Simulation summary

| crystal | space group | system | functional | remark | result |
|---|---|---|---|---|---|
| Sb$_{3}$GaSe$_{4}$Te$_{2}$ | - | sheet | TPSS | doubtful | E$_{vac}$ − E$_{CBM}$ 4.65 eV |
| Ga4TeSSe2 | P3m1 | Sb(S), 1/4 substitution | LDA | doubtful | net magnetic moment of the simulation cell (spin only) 0.002 μB; largest local spin magnetic moment μ$_{spin}$ 0.000 μB |